Simulation summary

(2×1)-reconstructed Ge(100) surface with each dimer atom capped by one H, surface Ge atom (bonded to H and 2 Ge, and to O of the adsorbate; level with the adsorbate-free surface's top heavy atom) beside reacted MoO2Cl2 (inserted into a surface Ge-Ge bond), coverage 0.78 × 10¹⁴ cm⁻²; r2SCAN ΔSCF on r2SCAN+rVV10 geometries (remark: its lab check passed, but had no case like this; a 3p hole stands in for the 3d one; other products may be lower); BE(Ge 3d5/2) relative to E$_{vac}$ of the surface prior to adsorption (single-line experimental calibration) 34.67 eV; Ge 3d5/2 CLS relative to the substrate component 1.01 eV; initial-state contribution to the Ge 3d5/2 core-level shift relative to the substrate peak 0.59 eV; relaxation contribution to the Ge 3d5/2 chemical shift with respect to the substrate peak 0.42 eV
H/Si$_{0.5}$Ge$_{0.5}$(100)-(2×1) with two H per dimer, one on each atom, surface Ge atom (bonded to 2 H and 2 Ge; 0.1 Å above the adsorbate-free surface's top heavy atom) beside reacted tBuOH (split into C4H9O (on Si) and H (on Ge)), coverage 0.82 × 10¹⁴ cm⁻²; HSE06 ΔSCF on r2SCAN+rVV10 geometries (remark: one random arrangement of the alloy; a 3p hole stands in for the 3d one; other products may be lower); BE(Ge 3d5/2) relative to E$_{vac}$ of the surface prior to adsorption (single-line experimental calibration) 34.06 eV; Ge 3d5/2 CLS relative to the substrate component 0.37 eV